{"compound": "Te3S", "space_group": "P3121", "method": "HSE06", "theoretical minimum direct energy gap [eV]": 1.23}
{"compound": "MgBe4Se5", "space_group": "#4", "method": "HSE06", "theoretical minimum direct energy gap [eV]": 4.45, "theoretical band-gap energy (incl. SOC) [eV]": 4.15}
{"compound": "Na5Al(PO4)2F2", "space_group": "#147", "method": "HSE06", "theoretical minimum direct energy gap [eV]": 6.68}
{"compound": "NaNbO2", "space_group": "#194", "method": "HSE06", "theoretical minimum direct energy gap [eV]": 2.41}
{"compound": "CuAu-ordered InAlAs2", "space_group": "#115", "method": "HSE06", "theoretical minimum direct energy gap [eV]": 1.46, "ρ_calc [g/cm^3]": 4.75, "energy above the convex hull of competing phases [meV/atom]": 14}
{"compound": "KGaAl2SnP4", "space_group": "#186", "method": "HSE06", "theoretical minimum direct energy gap [eV]": 1.97}
{"compound": "NaBa2CoN2", "space_group": "#136", "method": "HSE06", "theoretical minimum direct energy gap [eV]": 0.99}
{"compound": "LaAlN2", "space_group": "#15", "method": "HSE06", "theoretical minimum direct energy gap [eV]": 2.72, "theoretical band-gap energy (incl. SOC) [eV]": 2.52, "ρ_calc [g/cm^3]": 5.54, "energy above the convex hull of competing phases [meV/atom]": 44}